Calculated properties

CrGeO6Sb (P4_2nm) by r2SCAN+U (remark: without LO-TO splitting) -> highest zone-center phonon 809 cm-1
colquiriite-type CaCrF6Li by r2SCAN+U (remark: without LO-TO splitting) -> highest zone-center phonon 638 cm-1